{"compound": "Fe2Ir", "space_group": "C2/m", "method": "r2SCAN meta-GGA", "modulus of rigidity (G) [GPa]": 80.7, "modulus of elasticity [GPa]": 215, "Poisson ratio (ν)": 0.33, "volumetric mass density [g cm⁻³]": 13.1, "inverse volume compressibility [GPa]": 210, "universal anisotropy": 3.3}
{"compound": "rhombohedral YSiO", "space_group": "R-3m", "method": "r2SCAN meta-GGA", "ΔE(VB1–VB2) [eV]": 0.74}
{"compound": "triclinic C10H28Cl2N2O2S2", "space_group": "P-1", "method": "r²SCAN+rVV10", "zz component of the O electric-field-gradient tensor in its principal axis system [×10²¹ V/m²]": 16.7, "EFG asymmetry (O)": 0.14, "O quadrupolar coupling magnitude [MHz]": 10.3, "highest-frequency O NQR line [MHz]": 3.09, "zz component of the N electric-field-gradient tensor in its principal axis system [×10²¹ V/m²]": 2.14, "EFG asymmetry (N)": 0.50}
{"compound": "Ba3Cu2O6", "space_group": "I4/mmm", "method": "r2SCAN meta-GGA", "bulk modulus K [GPa]": 100}
{"compound": "tetragonal La2MgIr4P3", "space_group": "P-4m2", "method": "r2SCAN meta-GGA", "imaginary part of the interband dielectric function at 3 eV": 16, "imaginary part of the interband dielectric function at 5 eV": 9.1}
{"compound": "Pu2Ir3Zn", "space_group": "R-3m", "method": "r2SCAN meta-GGA", "net magnetic moment μ [Bohr magnetons per atom]": 0.0}
{"compound": "rhombohedral Na2FeTeO6", "space_group": "R3", "method": "r²SCAN+U shifted to the HSE06 gap", "refractive index perpendicular to the c axis at 589 nm": 2.03, "index of refraction for c-polarized light (589 nm)": 2.02}
{"compound": "orthorhombic La6SnGe2", "space_group": "Immm", "method": "r2SCAN meta-GGA", "Curie temperature (Tc) [K]": 102, "mean-field critical temperature [K]": 184, "paramagnetic Curie temperature θ_p [K]": 165, "magnon energy bandwidth [meV]": 597}
{"compound": "La3YSc4O12", "space_group": "Pm", "method": "r2SCAN meta-GGA", "convex hull distance ΔE_hull [meV atom⁻¹]": 13, "cohesive energy of the solid [eV atom⁻¹]": 7.13, "volumetric mass density [g cm⁻³]": 5.57}
{"compound": "orthorhombic NaAg2Br4", "space_group": "Imma", "method": "r²SCAN+rVV10", "unscreened Drude plasma energy [eV]": 2.01, "minimum unscreened ħω_p over polarizations [eV]": 1.48, "lowest plasmon energy ħω_pl [eV]": 1.80, "transparency bandwidth above the plasmon resonance [eV]": 0.89, "opaque-surface solar absorptance α_sol [%]": 76, "light transmittance τ_v of a 10 nm layer [%]": 92}
{"compound": "tetragonal CoNiZn2", "space_group": "P4/mmm", "method": "r2SCAN meta-GGA", "volume per atom [Å3/atom]": 12}
{"compound": "tetragonal Ta2Pd9Cu", "space_group": "P4/mmm", "method": "r2SCAN meta-GGA", "first-neighbor distance r(Ta–Pd) [Å]": 2.66, "shortest Pd–Pd bond length [Å]": 2.74, "first-neighbor distance r(Pd–Cu) [Å]": 2.77}